DFT results

MnNiF4 in Cmmm; PET-OMat-S (machine-learned potential); lowest optical phonon frequency at Γ (imaginary shown as negative) 61.98 cm-1
B2 AlRu in Pm-3m, No. 221, under uniaxial strain of -3% in the [111] direction, other dimensions fixed; SevenNet-l3i5 (machine-learned potential); lowest optical phonon frequency at Γ (imaginary shown as negative) 241.6 cm-1